manganese at a Σ7 (321)[-111] symmetrical tilt grain boundary in body-centered cubic molybdenum, boundary loaded with 1.08 solute atoms per nm² / RPBE (remark: the same calculation in r2SCAN missed its lab check) / segregation energy at the most favorable segregation site, referenced to the lowest-energy bulk Mo site (negative means segregation is favorable) -0.63 eV